DFT results

Task: estimate the r²SCAN+rVV10 result for C12H12N2O2 (space group P21/c).
Answer: electron density of states mass 1.6 m_e, effective density of conduction states at 300 K 5.2e+19 per cm³, distance to the next conduction band 0.14 eV, hole mass 21 m_e, hole density of states mass 17 m_e and effective density of valence states at 300 K 1.7e+21 per cm³

Task: estimate the r2SCAN result for Ca2Mn12As7 (space group P-6).
Answer: calculated band gap 0.00 eV

Q: What does r²SCAN+rVV10 give for CsK2RuCl8 (space group P2/m)?
A: The field gradient Vzz (Cs) is 4.97 ×10²¹ V/m², the field gradient's asymmetry (Cs) is 0.69, the quadrupole coupling size (Cs) is 0.413 MHz, the highest NQR line (Cs) is 0.084 MHz, the field gradient Vzz (K) is -1.23 ×10²¹ V/m² and the field gradient's asymmetry (K) is 0.27.

Task: estimate the r²SCAN+rVV10 result for SnGe2S6 (space group C2/c).
Answer: gap slope with pressure -18.4 meV/GPa, calculated gap slope with log volume 0.46 eV, calculated least direct gap slope with log volume 1.31 eV and hydrostatic bulk modulus 24.9 GPa